We ran hybrid DFT (HSE06) on Cd substituting for Li in LiLaC2N4 (space group P21/m) (1 in 4) (remark: doubtful: it includes the strain energy of another functional's geometry) and found that its substitution energy is 4.58 eV. We ran r2SCAN+D3(BJ)-ATM on Br substituting for S (site 3 of 5) in Zr2Sn3S5Se5 (space group P3m1) (1 in 15) and found that its substitution energy is 0.12 eV. We ran r2SCAN+rVV10 on Pd replacing Ru (PdRu) (site 3 of 3) in Ca₂Ru₃CoB₄ (space group P4̄m2) (1 in 12) and found that its substitution energy is -0.30 eV. When P substituting for S (site 5 of 6) in Zn7S6Te (space group P1) (1 in 12) is calculated with DFT (r2SCAN) (remark: doubtful), the substitution energy is 2.17 eV. We ran SG4 on In replacing Sc (InSc) in B1 scandium monosulphide (1 in 27) (remark: doubtful: it includes the strain energy of another functional's geometry) and found that its substitution energy is 4.00 eV. When Cd replacing Mg (CdMg) in MgIr₂In (space group Fm3̄m) (1 in 8) is calculated with OFR2 (remark: doubtful: it includes the strain energy of another functional's geometry), the substitution energy is 1.28 eV. We ran DFT (r2SCAN) on Sc substituting for Co in TlCoF6 (space group R-3) (1 in 4) (remark: doubtful: the cell's symmetry or starting geometry may have kept it from a lower structure) and found that its substitution energy is -9.18 eV. We ran hybrid DFT (HSE06) on Pt replacing Ir (PtIr) in D019 WIr₃ (space group P6₃/mmc) (1 in 18) and found that its substitution energy is 0.51 eV. We ran MACE-MPA-0 (machine-learned potential) on B substituting for Cu in chalcopyrite CuInS2 (space group I-42d) (1 in 8) and found that its substitution energy is 2.10 eV. When Br replacing O (BrO) (site 3 of 3) in Ba₂LaRuO₆ (space group P1̄) (1 in 18) is calculated with MACE-MPA-0 (machine-learned potential) (remark: not the ground state), the substitution energy is 2.69 eV. We ran DFT (PBEsol) on W replacing Zr (WZr) in ZrNbCo₄ (space group F4̄3m) (1 in 4) and found that its substitution energy is 0.86 eV. When S replacing Se (SSe) (site 4 of 4) in PbSnSe₂ (space group P2/m) (1 in 16) is calculated with SevenNet-0 (machine-learned potential), the substitution energy is 0.07 eV.